Computed values

When B$_7$NP$_6$ (I-4m2) is calculated with LDA, the hole mass (harmonic mean over directions) is 0.319 m_e. When Ru2Rh (I4/mmm) is calculated with HISS, the density of states within about 0.2 eV of the Fermi level is 0.651 states/eV per atom and the mean Fermi velocity is 7.421 10⁵ m/s. When Ba$_2$ZrGeO$_6$ (P4/mmm) is calculated with HSE06, the density is 6.638 g/cm³, the mean distance to the nearest neighbour is 2.132 Å, the lattice constant a is 4.103 Å, the lattice constant c is 7.942 Å and the mean distance from the Ge site to its 6 nearest neighbours is 1.980 Å. We ran r2SCAN on La2Y2PSbBi2 (P2/m) (+2.4% biaxial strain in the (100) plane) and found that its calculated band gap is 0.00 eV.